DFT results

Calculations on the (11-2) surface of Hf2NiGa3 (Cm) (no spin) with DFT (r2SCAN) yield a surface energy σ of 1.65 J/m2.
Calculations on FeSi$_2$ (#64) with DFT (r2SCAN) yield a mass density of 5.08 g/cm3, a signed distance to the hull of all other phases (positive above) of -100 meV/atom and a cohesive energy (E$_{coh}$) of 4.95 eV atom⁻¹. When it is measured, the density is 4.93 g/cm³ (298 K, pycnometric).
With DFT (r2SCAN), we obtain for Cs$_2$ZrF$_6$ (#164) a magnetization M of 0.00 μB per atom.
Calculations on the (411) surface plane of RhCu$_8$ (#139) with DFT (PBEsol) yield a surface energy σ of 1.91 J/m2.